Crystal, System, Theory, Remark, Equilibrium trap charge state with the Fermi level at Ev of GaN [e], "Favored charge state under n-type-limit conditions, EF = EC of GaN [e]"
an O vacancy with added Cl near the interface of SiO2 on the polar faces of GaN, "0.7 Å into the amorphous SiO2 from interface 1, the Ga face, (0001), of GaN against SiO2", HISS, one site in one model; shallow levels aren't counted; includes a wider rearrangement of the stack, 1, -1